{"formula": "ZrAgGa", "sg": "I4mm", "xc": "DFT-HSE06", "density of states N(E) averaged over approximately EF ± 0.2 eV [states/eV per atom]": 0.308, "average Fermi velocity [10⁵ m/s]": 6.440}
{"formula": "MgScPt", "sg": "Cmcm", "case": "-4.5% biaxial strain in the (001) plane, other dimensions held", "xc": "BEEF-vdW", "density of states N(E) averaged over approximately EF ± 0.2 eV [states/eV per atom]": 0.645, "energy difference ΔE with respect to the unstrained lattice [meV atom⁻¹]": 61.73, "average in-plane stress (tensile positive) [GPa]": -12.71}
{"formula": "hexagonal Se1 Zr2", "sg": "P63/mmc, hexagonal", "case": "+1.5% equibiaxial strain in (11-20), other strain components zero", "xc": "DFT (LDA)", "density of states N(E) averaged over approximately EF ± 0.2 eV [states/eV per atom]": 0.548, "energy difference ΔE with respect to the unstrained lattice [meV atom⁻¹]": 8.550, "average in-plane stress (tensile positive) [GPa]": 4.267}
{"formula": "tetragonal As2 Cu3 W1", "sg": "P-4m2, tetragonal", "xc": "DFT-HSE06", "C33 [GPa]": 262.4, "C44 [GPa]": 24.83, "ν_VRH": 0.356, "vL (polycrystal) [km/s]": 4.437, "speed of sound (shear waves, polycrystal) [km/s]": 2.098, "ΘD (elastic) [K]": 286.2}
{"formula": "TaNiB4", "sg": "Cmmm", "xc": "PBEsol+DMFT", "largest screened d-shell local moment in the paramagnetic phase [Bohr magnetons]": 0.073, "largest instantaneous d-electron local moment [Bohr magnetons]": 1.056, "mass enhancement factor": 1.098}
{"formula": "tetragonal Fe1 Ga5 Hf1", "sg": "P4/mmm, tetragonal", "case": "ε_[100] = -1.2%, uniaxial", "xc": "LAK", "density of states N(E) averaged over approximately EF ± 0.2 eV [states/eV per atom]": 0.317}
{"formula": "Ba3Mn2O5", "sg": "Immm", "xc": "DFT-HSE06", "remark": "not the ground state", "average volume per atom [Å^3/atom]": 16.4}
{"formula": "orthorhombic Bi1 F2 S2 Sb1", "sg": "Pmn21, orthorhombic", "xc": "SCAN+rVV10", "computed E_gap [eV]": 1.77}